First-principles data

NbPd6Cu (Amm2), +1% biaxial strain in the (010) plane by HSE -> theoretical E_g 0.00 eV
B19 MoRh, -1% equibiaxial strain in (100) by SCAN -> theoretical E_g 0.00 eV [lab value: unstrained MoRh (phase not stated): band gap 0 eV (a metal, no gap)]